First-principles data

monoclinic InPaS<sub>4</sub>Tl<sub>2</sub> in No. 10 | r²SCAN+rVV10 | per-atom electron population of the occupied Pa(6d) states: 2.7 | per-atom electron population of the occupied Pa(5f) states: 1.6 | band center ε_5f − E<sub>VBM</sub> of occupied Pa states: -2.32 eV | per-atom electron population of the occupied S(3p) states: 4.4 | band center ε_3p − E<sub>VBM</sub> of occupied S states: -3.34 eV
tetragonal PTe<sub>3</sub>Y<sub>4</sub> in No. 139 | r²SCAN+rVV10 | volume per atom: 28 Å3/atom
monoclinic AgI<sub>3</sub>KLi in No. 11 | r²SCAN+rVV10 | electric field gradient (EFG) V<sub>zz</sub> at potassium nuclei: -0.182 ×10²¹ V/m² | η of the EFG at K: 0.39 | magnitude of the K quadrupole coupling constant: 0.266 MHz | highest-frequency K NQR line: 0.136 MHz | electric field gradient (EFG) V<sub>zz</sub> at lithium nuclei: -0.037 ×10²¹ V/m² | η of the EFG at Li: 0.75
cubic Fe<sub>2</sub>Pd in No. 227 | DFT-r2SCAN (remark: metallic, and in good metals electrons carry most of the heat) | Pugh's ductility index (B/G): 2.01 | compressional wave velocity: 5.57 km s⁻¹ | transverse elastic wave velocity v<sub>t</sub>: 3.05 km s⁻¹ | mean acoustic wave velocity: 3.40 km s⁻¹ | θ<sub>Debye</sub>: 430 K | lower limit of lattice thermal conductivity: 1.2 W/m·K
NbV4Ga in Cmmm | DFT-r2SCAN | second-order elastic constant C<sub>44</sub>: 87.3 GPa | second-order elastic constant C<sub>55</sub>: 55.5 GPa | second-order elastic constant C<sub>66</sub>: 77.7 GPa
monoclinic Ba<sub>6</sub>P<sub>3</sub>S in No. 14 | r²SCAN+rVV10 | magnetization M: 0.1 μB per atom
tetragonal Cs<sub>3</sub>Cu<sub>2</sub>F<sub>7</sub> in No. 139 | r²SCAN+U | average partial charge on cesium by Bader partitioning: 0.91 e | average partial charge on copper by Bader partitioning: 1.44 e | average partial charge on fluorine by Bader partitioning: -0.80 e
rhombohedral NiO<sub>12</sub>P<sub>3</sub>TiZn in No. 161 | r²SCAN+U | average atomic basin volume of zinc from Bader analysis: 10.0 Å3 | average atomic basin volume of nickel from Bader analysis: 7.7 Å3 | average atomic basin volume of titanium from Bader analysis: 6.8 Å3 | average atomic basin volume of phosphorus from Bader analysis: 2.8 Å3 | average atomic basin volume of oxygen from Bader analysis: 14.9 Å3
rhombohedral Ru<sub>2</sub>Sc<sub>4</sub>Zn in No. 166 | DFT-r2SCAN | d<sub>NN</sub>(Sc–Ru): 2.70 angstrom | d<sub>NN</sub>(Sc–Zn): 2.83 angstrom
tetragonal Fe<sub>2</sub>MoTa<sub>3</sub> in No. 123 | DFT-r2SCAN | 450 nm reflectance: 57 % | 550 nm reflectance: 61 % | 633 nm reflectance: 59 % | 650 nm reflectance: 60 %
orthorhombic PdYZn<sub>2</sub> in No. 63 | DFT-r2SCAN | electric field gradient (EFG) V<sub>zz</sub> at yttrium nuclei: 4.58 ×10²¹ V/m² | η of the EFG at Y: 0.51 | electric field gradient (EFG) V<sub>zz</sub> at palladium nuclei: 11.2 ×10²¹ V/m² | η of the EFG at Pd: 0.11 | magnitude of the Pd quadrupole coupling constant: 179 MHz | highest-frequency Pd NQR line: 53.7 MHz
triclinic As<sub>2</sub>Ba<sub>2</sub>CuO<sub>8</sub> in No. 2 | DFT-r2SCAN | ΔE to next VB (same spin): 0.60 eV